Simulation summary

r²SCAN predicts that MgNi6AsP3 (Amm2) has a density of states within about 0.4 eV of the Fermi level of 0.502 states/eV per atom and an energy of mixing from MgNi6As4 and MgNi6P4 in the P-6m2 structure of -2.674 meV/atom. r²SCAN gives V substituting for Al in Ti2AlC MAX phase (P63/mmc) (1 in 8) a density of states within about 0.4 eV of the Fermi level of 0.463 states/eV per atom, a spin polarisation near the Fermi level of 2.44 %, a net spin moment of the cell of 3.105 μB and a largest spin moment on one atom of 2.267 μB. r2SCAN+rVV10 predicts that Mn2FePdNi2 (P4mm) has a density of states within about 0.4 eV of the Fermi level of 0.499 states/eV per atom, a spin polarisation near the Fermi level of -45.91 % and a largest spin moment on one atom of 3.969 μB. HSE06 predicts that Au substituting for Co (site 1 of 3) in Co3NiP4 (Pm) (1 in 12) has a density of states within about 0.4 eV of the Fermi level of 0.301 states/eV per atom.